DFT results

At the r²SCAN+rVV10 shifted to the HSE06 gap level, CePuH2Cl4 in P-6m2 shows a refractive index at 589 nm (across c) of 1.93 and a refractive index at 589 nm (along c) of 1.80.
Experimentally, CaMn2O4 (marokite, Pbcm) has a refractive index of 2.07 (at 589 nm, least principal value) and a refractive index of 2.1 (single crystal, at 589 nm, least principal value, approximate value). At the r²SCAN+U shifted to the HSE06 gap level, orthorhombic CaMn2O4 in Fddd, orthorhombic shows a refractive index at 589 nm (along a) of 2.15, a refractive index at 589 nm (along b) of 2.24 and a refractive index at 589 nm (along c) of 1.88.